{"formula": "Si₃GeSn₂", "sg": "P3m1, no. 156", "case": "Sb_Sn defect (site 1 of 4), site fraction 1/12", "xc": "r²SCAN", "unit cell dimension a [Å]": 4.114, "unit-cell edge length c [Å]": 20.60, "mean dopant-site bond length (CN = 4) [Å]": 2.740, "atomic volume change ΔΩ/Ω0 [%]": 0.324}
{"formula": "Na2CaSnBr6", "sg": "R3", "case": "Li substituting for Na (site 2 of 2), 1 in 6", "xc": "revTPSS", "calculated max. energy gap near EF [eV]": 3.508, "calculated highest occupied to lowest unoccupied eigenvalue gap [eV]": 3.508}
{"formula": "SrTl", "sg": "Pm3̄m, no. 221", "xc": "r2SCAN-L", "density of states within about 0.2 eV of the Fermi energy [states/eV per atom]": 0.568, "mean Fermi speed [10⁵ m/s]": 8.050}
{"formula": "Ca₈Y", "sg": "I4/mmm, no. 139", "xc": "vdW-DF3-opt2", "density of states within about 0.4 eV of the Fermi energy [states/eV per atom]": 1.450}